Computed values

| Formula | Symmetry | Case | Method | Remark | Result |
|---|---|---|---|---|---|
| hexagonal La2O3 | - | complex formed by a N-for-O substitution and a Sr-for-La substitution | HSE06 | the host may rearrange around N_O–Sr_La(+1); the host may rearrange around N_O–Sr_La(0) | metastable (+/0) charge transition level above the VBM 2.36 eV; metastable (+/0) charge transition level below the CBM 2.94 eV |
| orthorhombic MgO3Si perovskite | - | Mg monovacancy | r2SCAN with HSE06 band edges | further charges may be stable | (3+/2+) charge transition level above the VBM 0.47 eV; (3+/2+) charge transition level below the CBM 7.47 eV; (-/2-) charge transition level above the VBM 2.14 eV; (-/2-) charge transition level below the CBM 5.80 eV |
| Ga4TiO8 | C2/m | Ga vacancy, site 4i at 0.46 0 0.29 | r2SCAN with HSE06 band edges | - | PL band width W(300 K) for electron capture by the -2 state 0.70 eV |
| CrLa2S6Sc | P21/c | (1 0 -1)-oriented surface, top layer S, then S and S, from the bulk band edges | HSE06 | - | EA 4.09 eV |